First-principles data

| Crystal | System | Theory | Remark | Decadic logarithm of the uptake rate ratio r(W(110))/r(Si3N4) at 150 °C | Decadic logarithm of the uptake rate ratio r(W(110))/r(Si3N4) at 250 °C | Decadic logarithm of the uptake rate ratio r(W(110))/r(Si3N4) at 350 °C |
|---|---|---|---|---|---|---|
| bare W(110) vs. amorphous Si3N4 (4.3 nm⁻² NH2, 4.3 nm⁻² NH) | initial uptake of Mo(CO)6 after the inhibitor N,N-dimethylaniline (100 Pa; a full layer wherever it stays), precursor at 10 Pa | transition-state theory on rev-vdW-DF2//r2SCAN+rVV10 (no better than guessing on published processes) | this method missed its lab check on sticking probabilities; first steps on ideal surfaces, not a film's selectivity; one patch of a glass that a learned potential made; the slab has a lower form; this approach missed its lab check on selectivity; uptake on W(110) may be too low | 4.9 | 3.5 | 2.6 |